Within DFT (LDA), trigonal BGa4InSb6 in P3m1 is found to have a V/N of 27.0 Å³ per atom.
Within DFT-r2SCAN, hexagonal CoO2Sn in P6_3/mmc (fixed CrSnO2 cell) (remark: without LO-TO splitting) is found to have a highest optical phonon frequency at Γ of 532 1/cm.